When Ge_Si-Zn_Si in Si (charge -1, spin 1/2, about Cs symmetry, nucleus: Si with 4 Si at 2.36 Å, 3.81 Å from the atom with the most spin, mean of 2 alike) is calculated with PBEsol on HSE06 geometries (remark: sensitive to the k-mesh), the net spin on the atom (in its Voronoi cell) is 0.031 electrons.